DFT results

- Zn3CdS3Se [Amm2, No. 38], neutral vacancy on the sulfur sublattice (V_S) (next to 1 Cd and 3 Zn), 32-atom supercell: RS-DDH computed largest gap near EF 2.662 eV, computed HOMO-LUMO energy gap ΔEHL 2.662 eV